Computed values

Compound & System & Theory & Remark & Fermi-contact hyperfine coupling a for silicon-29 [MHz] & b(²⁹Si) (A∥ = a + 2b) [MHz] \\
\hline
4H-SiC & $\mathrm{Mo_{i}}$, 4H polytype, charge +1, spin 1/2, about C3v symmetry, nucleus: Si with 4 C at 1.83 to 1.88 Å, 3.99 Å from the atom with the most spin, mean of 3 alike & r²SCAN on HSE06 geometries & the isotropic part lacks core polarization & 3.46 & -0.31 \\